DFT-r2SCAN gives Ba₃Co(CN)₃ in P6₃/m, hexagonal a max. phonon frequency of 1755 cm-1, a DOS-weighted average phonon frequency ωav of 415 cm-1, a θD (from mean phonon frequency) of 796 K, a width of the largest phonon bandgap of 1041 cm-1, a ZPVE of 77.1 meV per atom and a specific heat at constant volume at 298 K of 0.340 J/(g K).
r2SCAN+U+rVV10 gives NiRe₂O₈ in C2/m, monoclinic a max. phonon frequency of 1043 cm-1, a frequency of the highest longitudinal optical (LO) mode at the Γ point of 1041 cm-1, a DOS-weighted average phonon frequency ωav of 403 cm-1, a θD (from mean phonon frequency) of 773 K, a width of the largest phonon bandgap of 500 cm-1 and a ZPVE of 74.9 meV per atom.
r2SCAN+rVV10 predicts that SrSe2 in I4/mcm has a max. phonon frequency of 269 cm-1, a DOS-weighted average phonon frequency ωav of 125 cm-1, a θD (from mean phonon frequency) of 241 K, a width of the largest phonon bandgap of 74 cm-1, a ZPVE of 23.3 meV per atom and a specific heat at constant volume at 298 K of 0.294 J/(g K).
r2SCAN+U predicts that Y₂FeAlO₆ in P2₁/c, monoclinic has a max. phonon frequency of 705 cm-1, a DOS-weighted average phonon frequency ωav of 369 cm-1, a θD (from mean phonon frequency) of 708 K, a width of the largest phonon bandgap of 27 cm-1, a ZPVE of 68.6 meV per atom and a specific heat at constant volume at 298 K of 0.530 J/(g K).